{"compound": "MgZnSe2", "space_group": "P-4m2", "system": "point defect Sr_Zn, ordered alloy", "method": "HSE06", "sole stable charge state [e]": 0.00}
{"compound": "germanium in place of an tantalum atom in amorphous Ir45Ta55", "system": "avg. over sites", "method": "RPBE on r2SCAN geometries", "remark": "the same calculation in r2SCAN missed its lab check; a learned potential made the glass; some hops end in hardly any well; only 2 sites gave a value; sites were chosen for an easy hop of the host's atom", "activation energy of the vacancy hop relative to that of Ta itself (difference in barriers minus vacancy binding) [eV]": 0.05}
{"compound": "clean AlN(10-10) surface", "system": "C atom (bonded to O and 2 C, and to N of the surface) of intact adsorbed hexafluoroacetylacetone (enol), adsorbed at an areal density of 1.08/nm²", "method": "r2SCAN+rVV10", "remark": "at best metastable, as a reacted form is lower", "C-O bond distance [Å]": 1.41, "shortest C–C bond [Å]": 1.51, "largest bond length d(C–C) [Å]": 1.56, "d(C–N_surf) [Å]": 1.50, "height z (z = 0 at the top heavy atom of the adsorbate-free surface) [Å]": 1.7}
{"compound": "dissociation of adsorbed Co(CH2CHCH2)(CO)3 into Co(CH2CHCH)(CO)3* and H* on Si-terminated CoSi2(111) bearing 2.7 N(CH3)2 per nm²", "system": "surface cell area 1.49 nm²", "method": "rev-vdW-DF2", "carbon-hydrogen distance in the activated complex (bond being broken) [Å]": 1.60, "modulus of the imaginary harmonic frequency of the transition structure on a rigid slab [cm^-1]": 764, "net atomic Bader charges summed over the adsorbate in the transition state [e]": -1.30, "E_ZPE(TS) − E_ZPE(IS) [eV]": -0.16}
{"compound": "amorphous In-Ga-O with In:Ga = 1:1", "system": "H atom (neighbours In at 1.89 Å (which has 4 O), In at 1.99 Å (5 O); nearest O at 2.59 and 2.83 Å) at an O vacancy holding one H (charge 0; as H on metal; the missing O was bonded to 2 In and 1 Ga; nearest metals Ga at 2.0 Å, In at 2.0 Å, In at 2.1 Å, In at 3.7 Å and Ga at 3.7 Å)", "method": "r2SCAN", "remark": "a learned potential made the glass; it may ionize in a larger cell; this form is never the stable one in HSE06", "atomic s spin population ρs in the PAW sphere [electrons]": 0.032}
{"compound": "bixbyite In2O3", "space_group": "Ia-3", "system": "Y on In's site, C2-symmetric In site, charge +2, no free-carrier scattering, 1e20 defects/cm³", "method": "r2SCAN + T-matrix and Boltzmann transport", "remark": "this method missed its lab check on dopants that give free carriers", "mean phonon-defect scattering rate at 0.5 THz (mass perturbation only) [ns⁻¹]": 0.00079, "mean phonon-defect scattering rate at 1 THz (mass perturbation only) [ns⁻¹]": 0.013, "mean phonon-defect scattering rate at 1.5 THz (mass perturbation only) [ns⁻¹]": 0.066, "mean phonon-defect scattering rate at 2 THz (mass perturbation only) [ns⁻¹]": 0.22, "mean phonon-defect scattering rate at 3 THz (mass perturbation only) [ns⁻¹]": 1.5, "mean phonon-defect scattering rate at 4 THz (mass perturbation only) [ns⁻¹]": 6.0}
{"compound": "inward diffusion of Si at the ferromagnetic Ni(100) surface", "system": "1.8 Si atoms/nm², from its most stable site on the surface to that 2.15 to 4.3 Å deep", "method": "BEEF-vdW + harmonic transition-state theory on rescaled rev-vdW-DF2 geometries and vibrations", "remark": "not checked against measurements; the saddle leads to a state with a displaced host atom", "lg(k/s⁻¹) at 200 °C": -19.2, "lg(k/s⁻¹) at 300 °C": -13.7, "lg(k/s⁻¹) at 400 °C": -9.8}
{"compound": "Ta5N6", "space_group": "P63/mcm", "system": "bound C–vacancy pair, with the vacancy on the Ta site,, the lowest of the inequivalent Ta sites, C next to 1 N, host N/Ta displaced off the lattice sites", "method": "r2SCAN", "remark": "not checked against measurements; the real crystal is probably full of vacancies, unlike this ideal one; a site further from the vacancy may bind it more", "binding energy of interstitial carbon to the vacancy excluding ZPE (positive for attraction) [eV]": -0.21, "Eb of interstitial C to the vacancy (with ZPE, Eb > 0 for attraction) [eV]": -0.21}
{"compound": "amorphous In-Zn-O with In:Zn = 1:3", "system": "In atom (with a share of the trapped electrons; neighbours O at 2.14, 2.18, 2.26 and 2.41 Å; nearest metal In at 2.93 Å; 2.09 Å from the defect) at an O vacancy (charge 0; the missing O was bonded to 2 In and 1 Zn; nearest metals In at 2.0 Å, In at 2.1 Å, Zn at 2.6 Å, Zn at 2.8 Å and Zn at 3.4 Å)", "method": "HSE06 on r2SCAN geometries", "remark": "such values missed their lab check, which had only other elements; a learned potential made the glass; it may ionize in a larger cell", "indium-115 quadrupolar coupling C_Q [MHz]": 185, "asymmetry parameter η of the electric field gradient tensor": 0.75}
{"compound": "InAs (F-43m) with Sb on 3.12% of the As sites (5.6×10²⁰ cm⁻³)", "system": "periodic array of neutral dopants, at the undoped r2SCAN+rVV10 lattice, no spin-orbit coupling", "method": "TASK on r2SCAN geometries", "remark": "not checked against measurements", "doping-induced valence band edge shift (aligned at the host cores) [eV]": 0.038, "unfolded weight at the valence band edge Ev [%]": 98, "Sb contribution to the valence band maximum [%]": 5.8, "host-core-aligned shift of the conduction band minimum (CBM) with doping [eV]": 0.042, "Bloch spectral weight of the CB edge [%]": 99, "Sb character at the bottom of the conduction band [%]": 1.2}
{"compound": "a 4-atom W cluster on bare rutile TiO2(110)", "system": "lowest heaped or upright form", "method": "r2SCAN+rVV10", "remark": "depends on the slab's thickness", "smallest W-W separation within the cluster [Å]": 2.34, "shortest adsorbate–O(surface) distance [Å]": 2.01, "sum of the Bader charges of the cluster atoms [e]": 2.29, "cluster net spin magnetic moment from Hirshfeld analysis [μB]": 0.0, "cluster adhesion energy referenced to the unrelaxed gas-phase cluster in its supported shape (positive means bound) [eV]": 9.44}
{"compound": "(-111) face of bare monoclinic HfO2", "system": "ordered monolayer of the carboxylic acid C12H25NO2 (R-COOH → RCOO* + H*, R = 11-aminoundecyl, H* on a surface anion), 2.29 molecules/nm², 1 per cell", "method": "r2SCAN+rVV10 on rev-vdW-DF2 geometries", "remark": "this kind of calculation missed its lab check; such changes were mostly too negative", "coating-induced vacuum level shift without band bending [eV]": -2.03}
{"compound": "surface step BH3* + Cl* → BH2* + HCl* on an Ir(111) slab carrying 7.8 preadsorbed Cl atoms per nm²", "system": "surface cell area 1.03 nm²", "method": "r2SCAN+rVV10//rev-vdW-DF2", "remark": "the same calculation in rev-vdW-DF2 missed its lab check on clean surfaces' barriers; the layer rearranges into a higher form than its reference, and a lower one may exist; the search may have missed a lower arrangement of the layer; it binds differently on the clean surface; the clean surface's value is doubtful; further bonds break past the saddle", "ΔETS relative to the clean surface (gas-phase reference for both) [eV]": 1.90}
{"compound": "amorphous In-Ga-Zn-O (In:Ga:Zn = 10:1:1)", "system": "O atom (bonded to 4 In; 2.80 Å from the defect) at an O vacancy holding two H (charge 0; as two H on metals; the missing O was bonded to 2 In and 1 Ga; nearest metals In at 1.8 Å, In at 2.1 Å, Ga at 2.9 Å, In at 3.2 Å and In at 3.5 Å)", "method": "r2SCAN", "remark": "such values missed their lab check; a learned potential made the glass", "nuclear quadrupole coupling constant C_Q of ¹⁷O [MHz]": 3.31, "asymmetry parameter η of the electric field gradient tensor": 0.35}
{"compound": "alpha-Al2O3", "space_group": "R-3c", "system": "Zn_Al-v_O pair, charge +2, spin 1/2, about C1 symmetry, nucleus: O with 3 Al at 1.87 to 2.02 Å and 1 Zn at 2.00 Å, with the most spin", "method": "DD-PBE0 on HSE06 geometries", "isotropic hyperfine parameter a for ¹⁷O [MHz]": -32.9, "axial component of the ¹⁷O hyperfine tensor, (A∥ − A_iso)/2 [MHz]": -36.7, "¹⁷O quadrupole coupling constant [MHz]": -4.88, "spin density integrated over the atom's Voronoi cell [electrons]": 0.216}
{"compound": "Zn-Hf co-doped h-BN-like Al0.75Sc0.25N (2.08% Zn, 2.08% Hf of cation sites), constrained to be planar", "system": "stress-free, Al34Sc12HfZnN48 SQS supercell, one configuration", "method": "r2SCAN+rVV10", "effective number of nearest neighbors of Hf": 4.9, "average bond distance of Hf to its bonded neighbors [Å]": 2.077, "effective number of nearest neighbors of N": 4.5, "average bond distance of N to its bonded neighbors [Å]": 2.000}